Computed values

Within LDA, a two-dimensional structure of ordered Zr0.5Ti0.5Se2 (-1% in-plane biaxial strain) is found to have a work function of 5.54 eV.
A two-dimensional structure of Ge2PbC3 (+4.8% in-plane biaxial strain) was studied in RPBE (remark: doubtful), where its work function equals 4.10 eV.
Within rSCAN, a two-dimensional structure of PbGeCTe (remark: doubtful) is found to have a work function of 3.29 eV.
A two-dimensional structure of TaMoSe4 was studied in GGA-PBEsol, where its work function equals 5.46 eV.
A two-dimensional structure of ordered Zr0.5Ti0.5Te2 (+3% in-plane biaxial strain) was studied in LDA, where its work function equals 5.18 eV.
A two-dimensional structure of zirconium diselenide (lattice fixed to that of TiSe2) was studied in GGA-PBEsol (remark: doubtful), where its work function equals 5.31 eV.
A two-dimensional structure of MoVTe4 was studied in LDA (remark: doubtful), where its work function equals 5.21 eV.
Within revPBE, a two-dimensional structure of HfZrTe2Se2 (remark: doubtful) is found to have a work function of 4.76 eV.
A sheet of HfTi2Se5Te was studied in GGA-PBE (remark: doubtful), where its work function equals 5.15 eV.
Within HSE03, a two-dimensional structure of VHfS2Se2 (remark: doubtful: this k-mesh is coarse for a metal) is found to have a work function of 6.25 eV.
Within HSE, a two-dimensional structure of AsNbSe4 (remark: doubtful) is found to have a work function of 5.25 eV.
Within HSE, a sheet of CuO (remark: doubtful: this k-mesh is coarse for a metal) is found to have a work function of 4.91 eV.
A two-dimensional structure of Ge2P2Te (-1.2% in-plane biaxial strain) was studied in GGA-PBEsol, where its work function equals 4.95 eV.
Within optB88-vdW, a two-dimensional structure of WTiSe4 is found to have a work function of 5.69 eV.
Within PW91, a two-dimensional structure of HfMoTe4 (-0.8% in-plane biaxial strain) is found to have a work function of 5.13 eV.
A two-dimensional structure of niobium ditelluride was studied in r²SCAN, where its work function equals 5.13 eV.
A two-dimensional structure of carbon (uniaxial ε = -3% along the shortest lattice translation) was studied in GGA-PBE (remark: doubtful), where its work function equals 4.12 eV.
A two-dimensional structure of SnTe5 was studied in optB86b-vdW, where its work function equals 5.05 eV.
Within GGA-PBE, a two-dimensional structure of ZrSnSe4 is found to have a work function of 5.91 eV.
Within r²SCAN, a two-dimensional structure of Ti2Sn2MoSe10 is found to have a work function of 5.65 eV.
Within PBE+D2, a two-dimensional structure of RuCrCl6 is found to have a work function of 5.95 eV.
Within GGA-PBEsol, a two-dimensional structure of Hf2Ti2S4TeSe3 (uniaxial ε = -1.5% along the shortest lattice translation) (remark: doubtful) is found to have a work function of 5.36 eV.
Within vdW-DF-cx, a two-dimensional structure of ordered ReS1.5Se0.5 (remark: doubtful) is found to have a work function of 4.42 eV.
A two-dimensional structure of ferrous chloride was studied in r2SCAN+rVV10, where its work function equals 5.39 eV.
A two-dimensional structure of ordered TiS0.5Se1.5 (-0.75% in-plane uniaxial strain perpendicular to the shortest lattice vector) was studied in GGA-PBE, where its work function equals 5.29 eV.
Within GGA-PBE, a two-dimensional structure of LuTaS2Se2 (lattice fixed to that of InTaS2Se2) is found to have a work function of 5.74 eV.
A two-dimensional structure of MoZrSe2Te2 was studied in LDA (remark: doubtful), where its work function equals 5.26 eV.
Within r²SCAN, a sheet of FeS (+1.5% uniaxial strain in its plane, at right angles to a shortest lattice vector, other dimensions held) is found to have a work function of 4.92 eV.
A two-dimensional structure of ZrSnSe2Te2 was studied in r²SCAN (remark: doubtful), where its work function equals 5.34 eV.
Within GGA-PBE, a sheet of Sn2TeSe (on the lattice of Ge2TeSe) is found to have a work function of 3.45 eV.
A two-dimensional structure of tin disulfide (lattice fixed to that of WS2) was studied in HSE (remark: doubtful: this k-mesh is coarse for a metal), where its work function equals 5.26 eV.
Within GGA-PBEsol, a sheet of TiSnSe4 (+0.8% biaxial strain in its plane) is found to have a work function of 5.81 eV.